{"formula": "Ga4TeSeS2", "sg": "P3m1", "case": "1 + 1 superlattice", "xc": "rev-vdW-DF2", "remark": "doubtful: the gap is so narrow that the bands may be inverted", "average electron effective mass [mₑ]": 0.13}
{"formula": "Ca2CdZnSe4", "sg": "Pmm2", "xc": "PBEsol", "average electron effective mass [mₑ]": 0.19}
{"formula": "alpha-cristobalite silicon dioxide", "sg": "P41212", "experimental value": "SiO2 (amorphous): electron mass 0.5 m_e (film, tunnelling effective mass, thermally grown thin oxide, Fowler-Nordheim tunnelling)", "xc": "HSE06", "average electron effective mass [mₑ]": 0.55}
{"formula": "Al2YLaO6", "sg": "P4/mmm", "case": "SL with (m, n) = (1, 1)", "xc": "r²SCAN", "average electron effective mass [mₑ]": 0.51}